## amorphous SiO2 (1.4 free OH per nm²), ligand transfer O* + SOBr2 → O-SOBr* + Br*, which hands Br to a top Si atom (originally bonded to 4 O), lateral cell area of 1.45 nm²
r2SCAN+rVV10 results
remark: not checked against measurements; one patch of a glass that a learned potential made; the site is in a strained three-membered ring; the surface is metastable, as it has a lower form
ΔE_ads before reaction (negative if bound): -0.80 eV
reaction energy from the separated reactants to the product: -1.08 eV

## Cl-passivated Ge(111), reaction GeH4(g) + Cl* → GeH3* + HCl(g) (exchange with a surface group; the two bonds swap partners) at a surface Ge atom, 1.25 nm² slab cell
rev-vdW-DF2//r2SCAN+rVV10 results
remark: not checked against measurements
adsorption energy of the reactant before it reacts (negative values mean binding): -0.13 eV
net reaction energy including product desorption, from separated reactants to separated products: -0.03 eV

## Si(110), with one H on each top Si atom, etch step (*Si)Si(OH)3 + H2O2(g) → *Si(OH) + Si(OH)4(g) (H2O2 breaking the last Si-Si back bond; once the site has reacted with 2 H2O), 1.25 nm² cell
r2SCAN+rVV10 results
remark: not checked against measurements
ΔE_ads prior to reaction (< 0 when bound): -0.57 eV

## β-Si3N4(0001) slab with 6.0 NH2 and 6.0 NH surface sites per nm², reaction N-H* + Si(OMe)4 → N-Si(OMe)3* + MeOH (first ligand exchange), periodic cell with a 1.50 nm² cross section
HSE06-D3(BJ)//r2SCAN+rVV10 with a ωB97M-V cluster correction results
remark: not checked against measurements
ΔE_ads of the pre-reaction complex (negative when bound): -0.71 eV
reaction energy after byproduct desorption, relative to the separated reactants: -0.16 eV
reaction energy ΔEr before product desorption, referenced to the separated reactants: -0.34 eV
energy required to desorb the gaseous product: 0.18 eV

## fluorinated α-Al2O3(0001) with 15.3 F/nm², ligand transfer F* + Si(CH3)3(OCH3) → OCH3* + SiF(CH3)3, which hands OCH3 to a top Al atom (originally bonded to 3 O and 3 F), lateral cell area of 1.37 nm²
ωB97M-V//r2SCAN+rVV10 results
remark: not checked against measurements
ΔE_ads before reaction (negative if bound): -0.45 eV
reaction energy ΔE = E(separated products) − E(separated reactants), lowest-energy surface structure found: -0.44 eV